Au (space group Fm-3m), free-standing 1.33 nm diameter [110] nanowire, 23 atoms per repeat by PBEsol on rescaled r2SCAN geometries -> g(E_F), electronic density of states per atom at the Fermi level 0.281 states/(eV atom)
NbSi2 (space group P6222), randomly placed Nb atoms on Si sites, 5.8 per 100 lattice sites, or 9% of the Si sites by r2SCAN on PBEsol geometries -> g(E_F), electronic density of states per atom at the Fermi level 0.37 states/(eV atom)
vanadium disilicide (VSi₂) (space group P6₂22, no. 180), random substitution of vanadium by silicon, 37% of V sites, equivalent to 12.2 per 100 total lattice sites by LDA on PBEsol geometries (remark: the lattice partly rebuilt itself on relaxing; not fully relaxed) -> g(E_F), electronic density of states per atom at the Fermi level 0.44 states/(eV atom)
cobalt (Co) (space group P6₃/mmc, no. 194), silicon atoms randomly occupying cobalt lattice sites, 3.1 for every 100 sites of the host lattice, starting from ferromagnetic order by LDA on PBEsol geometries -> g(E_F), electronic density of states per atom at the Fermi level 0.88 states/(eV atom)
copper (Cu) (space group Fm-3m, no. 225), isolated [111] nanowire with a diameter of 0.48 nm, made, periodic cell containing 10 atoms by DFT (r2SCAN) (remark: partly reconstructed from the ideal cut) -> g(E_F), electronic density of states per atom at the Fermi level 0.243 states/(eV atom)
ruthenium aluminide (RuAl) (space group Pm-3m, no. 221), ruthenium atoms randomly occupying aluminum lattice sites, 6% of Al sites, equivalent to 2.8 per 100 total lattice sites by DFT (PBEsol) (remark: run without spin, though such a defect may be magnetic) -> g(E_F), electronic density of states per atom at the Fermi level 0.91 states/(eV atom)
WSi2 (space group I4/mmm), randomly placed Si atoms on W sites, 5.8 per 100 lattice sites, or 17% of the W sites by DFT (PBEsol) -> g(E_F), electronic density of states per atom at the Fermi level 0.24 states/(eV atom)
nickel disilicide (NiSi₂) (space group Fm-3m, no. 225), O atoms randomly occupying interstitial sites, c = 5.8/100 per lattice site by r2SCAN on PBEsol geometries (remark: not fully relaxed) -> g(E_F), electronic density of states per atom at the Fermi level 0.26 states/(eV atom)
ruthenium (Ru) (space group P6₃/mmc, no. 194), H atoms randomly occupying interstitial sites, c = 3.1/100 per lattice site by DFT (PBEsol) -> g(E_F), electronic density of states per atom at the Fermi level 0.88 states/(eV atom)
ScAl (space group Pm-3m), randomly placed Sc vacancies, 6.1 per 100 lattice sites, or 12% of the Sc sites by LDA on PBEsol geometries -> g(E_F), electronic density of states per atom at the Fermi level 0.55 states/(eV atom)
Al₈Mo₃ (space group C2/m, no. 12), chemical (antisite) disorder, long-range order parameter S = 0.01, with 1 fully ordered and 0 fully disordered by LDA on PBEsol geometries (remark: a cell changed shape, which a film might not allow) -> g(E_F), electronic density of states per atom at the Fermi level 0.54 states/(eV atom), E − E_perfect per atom 0.246 eV atom⁻¹
tantalum phosphide (TaP) (space group I4₁md, no. 109), freestanding 0.65 nm (112) film, thickness: 6 atomic layers, surfaces: nonequivalent, top termination: Ta by DFT (r2SCAN) (remark: magnetic here, unlike the bulk, perhaps spuriously; functionals differ widely on its moments) -> g(E_F), electronic density of states per atom at the Fermi level 0.465 states/(eV atom)